| Formula | Symmetry | Functional | Result |
|---|---|---|---|
| Ti$_{2}$IrS$_{6}$ (titanium iridium sulfide) | C2/m | r²SCAN+rVV10 | mean Bader charge (Ti) 1.82 e; mean Bader charge (Ir) 0.52 e; mean Bader charge (S) -0.69 e |
| defect chalcopyrite zinc thiogallate | - | r²SCAN | mean Bader charge (Zn) 0.96 e; mean Bader charge (Ga) 1.32 e; mean Bader charge (S) -0.90 e |
| Gd$_{2}$(SO$_{4}$)$_{3}$ | R-3c | r²SCAN | mean Bader charge (Gd) 2.36 e; mean Bader charge (S) 4.16 e; mean Bader charge (O) -1.43 e |
| InP$_{2}$S$_{6}$ | R3 | r²SCAN+rVV10 | mean Bader charge (In) 1.41 e; mean Bader charge (P) 1.46 e; mean Bader charge (S) -0.72 e |
| intermetallic TiV$_{5}$W$_{4}$ | P4/mmm | r²SCAN | mean Bader charge (Ti) 0.75 e; mean Bader charge (V) 0.51 e; mean Bader charge (W) -0.83 e |
| RbKAuSb (rubidium potassium gold antimonide) | Ama2 | r²SCAN+rVV10 | mean Bader charge (Rb) 0.73 e; mean Bader charge (K) 0.76 e; mean Bader charge (Au) -0.70 e; mean Bader charge (Sb) -0.79 e |
| intermetallic Mg$_{15}$Hf | P-6m2 | r²SCAN | mean Bader charge (Mg) 0.44 e; mean Bader charge (Hf) -6.65 e |
| Ni$_{2}$IrTe$_{6}$ (nickel iridium telluride) | P-31m | r²SCAN+rVV10 | mean Bader charge (Ni) 0.07 e; mean Bader charge (Ir) -0.42 e; mean Bader charge (Te) 0.05 e |
| NaP$_{2}$Po | P2$_{1}$/m | r²SCAN+rVV10 | mean Bader charge (Na) 0.85 e; mean Bader charge (P) -0.20 e; mean Bader charge (Po) -0.45 e |
| intermetallic Mg$_{3}$PtBi | P2$_{1}$/m | r²SCAN | mean Bader charge (Mg) 1.53 e; mean Bader charge (Pt) -2.47 e; mean Bader charge (Bi) -2.13 e |
| Y$_{9}$Ga$_{5}$S$_{21}$ (yttrium gallium sulfide) | R3 | r²SCAN | mean Bader charge (Y) 2.06 e; mean Bader charge (Ga) 1.32 e; mean Bader charge (S) -1.20 e |
| Cs$_{2}$GeBr$_{2}$Cl$_{4}$ | I4/mmm | r²SCAN+rVV10 | mean Bader charge (Cs) 0.87 e; mean Bader charge (Ge) 1.78 e; mean Bader charge (Br) -0.53 e; mean Bader charge (Cl) -0.62 e |
| Nd$_{2}$O$_{2}$(O$_{2}$) | C2/m | r²SCAN | mean Bader charge (Nd) 2.20 e; mean Bader charge (O) -1.10 e |
| BaAgF$_{4}$ (barium silver fluoride) | C2/c | r²SCAN | mean Bader charge (Ag) 1.20 e; mean Bader charge (Ba) 1.75 e; mean Bader charge (F) -0.74 e |
| Sr | Fm-3m | r²SCAN | mean Bader charge (Sr) 0.00 e |
| intermetallic UOs$_{2}$ | Fd-3m | r²SCAN | mean Bader charge (U) 1.41 e; mean Bader charge (Os) -0.70 e |